Calculated properties

Calculations on SnMg₂Br₆ (space group No. 12) with PBE+D3 (remark: doubtful: it includes the strain energy of another functional's geometry) yield an energy of formation of -1.5 eV per atom.